Simulation summary

HSE06 on r2SCAN geometries gives an O atom (bonded to 1 In, 1 Ga and 1 Zn; 2.91 Å from the defect) at interstitial H (charge -1; as H on metal; nearest metals Ga at 1.5 Å, Ga at 3.2 Å and In at 4.0 Å) in low-density amorphous structure of InGaZnO4 at 4.75 grams per cubic centimetre (remark: such values missed their lab check; a learned potential made the glass; usually not the lowest form at this charge) a ¹⁷O C_Q of 4.96 MHz.